Simulation summary

| Compound | Case | Functional | Isotropic ¹³C hyperfine coupling constant [MHz] | b(¹³C) (where A∥ = a + 2b) [MHz] | Voronoi spin population of the atom [electrons] |
|---|---|---|---|---|---|
| 4H-SiC | osmium at the silicon position, 4H polytype, charge +1, spin 1/2, on the quasi-cubic site of Si, about Cs symmetry, nucleus: C with 4 Si at 1.87 to 1.89 Å, 4.38 Å from the atom with the most spin, mean of 2 alike | DD-PBE0 on HSE06 geometries | 2.08 | 0.93 | 0.008 |